r²SCAN run on LiTbSe2 (R-3m) finished: ε_s = 19.6